r2SCAN+rVV10 run on K3HoBi2Se6 (space group #12) (remark: 4f levels left out) finished: calculated E_gap = 2.19 eV
HSE06 run on CsBrCl (space group #139) finished: calculated E_gap = 3.30 eV
HSE06 run on SrHgPaBr6 (space group #163) finished: calculated E_gap = 2.61 eV
r2SCAN run on EuAl2Si2 (space group #164) finished: calculated E_gap = 0.00 eV
HSE06 run on C6H22CuN4O8 (space group #2) finished: calculated E_gap = 4.00 eV
r2SCAN run on La2AuZn4Ga3 (space group #115) finished: calculated E_gap = 0.00 eV
r2SCAN run on Sc6CrS8 (space group #139) finished: calculated E_gap = 0.00 eV
r2SCAN run on BaCa2Ga2Ge2 (space group #71) finished: calculated E_gap = 0.00 eV
HSE06 run on TlCe2CuS4 (space group #63) finished: calculated E_gap = 1.86 eV
HSE06 run on CaCuAs (space group #187) finished: calculated E_gap = 0.00 eV
HSE06 run on V3OF11 (space group #4) finished: calculated E_gap = 3.54 eV
HSE06 run on RbAmSe2 (space group #166) finished: calculated E_gap = 1.03 eV
r2SCAN run on Cu2HfGa (space group #194) finished: calculated E_gap = 0.00 eV
GW (G0W0@r2SCAN) run on ErSCl (space group Pmmn) (remark: 4f levels left out) finished: calculated E_gap = 4.83 eV
r2SCAN run on La6CoIrAu2 (space group #14) finished: calculated E_gap = 0.00 eV
HSE06 run on Cs2RbLaBr6 (space group #14) finished: calculated E_gap = 5.86 eV
r2SCAN+U run on LiFeF3 (space group #11) finished: calculated E_gap = 3.02 eV
HSE06 run on AgMgAlF6 (space group P-31c) finished: calculated E_gap = 5.14 eV
HSE06 run on NH4K5Zn4Sn5S17 (space group #119) finished: calculated E_gap = 2.59 eV
r2SCAN run on Y2MgAg2 (space group #127) finished: calculated E_gap = 0.00 eV
r2SCAN run on Sr3EuZr4O12 (space group Pm) finished: calculated E_gap = 0.42 eV
HSE06 run on PbFCl-type NdSeF (remark: 4f levels left out) finished: calculated E_gap = 1.74 eV
HSE06 run on Ta2Te (space group #129) finished: calculated E_gap = 0.00 eV
r2SCAN+U run on Mg6MnFeO8 (space group #123) finished: calculated E_gap = 2.49 eV